Computed values

In2GaB3N3P3 (P31m) by HSE06+D3(BJ)-ATM -> calculated widest gap near the Fermi level 0.875 eV, calculated gap between filled and empty levels 0.875 eV
ScInAl2O6 (R3), neutral F in an interstitial position (F_{i}), 40-atom cell by DFT-PBE -> calculated widest gap near the Fermi level 2.975 eV, calculated gap between filled and empty levels 0.000 eV